Task: estimate the GGA-PBEsol result for a (100)-oriented BeSe<sub>4</sub>Zn<sub>3</sub> surface (space group I-42m) (d<sub>slab</sub> = 11.0 Å).
Answer: ionisation energy 5.98 eV

As measured, Al2O3 (phase not stated) has a mean surface energy of 0.905 J/m² (face).
Task: estimate the GGA-PBEsol result for the (100) surface of θ-Al2O3 (space group C2/m) (17.2 Å film).
Answer: γ<sub>surf</sub> 0.76 J m-2

Q: What does MS-B86bl give for the (110) surface of BaAu2Si (space group I41/amd) (9.4 Å film)?
A: The work function φ is 2.94 eV.

Q: What does r²SCAN give for BGa<sub>7</sub>Ta<sub>2</sub>W<sub>4</sub> (space group C2)?
A: The V/N is 14.9 Å3/atom.

Task: estimate the HSE result for a neutral Ta vacancy defect (next to 12 Co and 4 Ta) in Co<sub>8</sub>Ta<sub>3</sub>W (space group P3m1) (36-atom cell, μ<sub>i</sub> = μ<sub>i</sub>(pure element)) (remark: doubtful: it includes the strain energy of another functional's geometry).
Answer: energy of formation -11.96 eV

Q: What does HSE give for a (100)-oriented Al<sub>2</sub>AsIn<sub>3</sub>Sb<sub>4</sub> surface (space group C2) (d<sub>slab</sub> = 9.9 Å)?
A: The EA is 3.79 eV.

Q: What does r²SCAN give for GaPtZr<sub>4</sub> (space group I422)?
A: The unit-cell parameter a is 6.697 Å and the unit cell dimension c is 5.424 Å.

Task: estimate the PET-OMat-S (machine-learned potential) result for the (110) surface of TiMnRhGe (space group F-43m) (6.3 Å film).
Answer: γ<sub>surf</sub> 1.77 J m-2